We ran PBE on a N_{O} center (site 3 of 4) in monoclinic ordered YTa₀.₅Nb₀.₅O₄ in P2 (with 12.5% nitrogen) and found that its total spin moment m_s of the cell is 1 Bohr magnetons and its maximum site-projected spin moment is 0.493 Bohr magnetons. We ran HSE06 on a Ga_{Ir} center in rhombohedral Sr₃CdIrO₆ in R3̄c (site fraction 1/4) and found that its total spin moment m_s of the cell is 4 Bohr magnetons and its maximum site-projected spin moment is 0.651 Bohr magnetons. We ran mBJ on Ga substituting for Mg in MgNi2O4 in I41/a (1 in 4) and found that its total spin moment m_s of the cell is 8.999 Bohr magnetons and its maximum site-projected spin moment is 1.264 Bohr magnetons. We ran PBEsol on a neutral V_{Ga} center (site 3 of 3) in rhombohedral ScGa₃O₆ in R3 (cell size N_atoms = 40) and found that its total spin moment m_s of the cell is 3 Bohr magnetons and its maximum site-projected spin moment is 0.469 Bohr magnetons.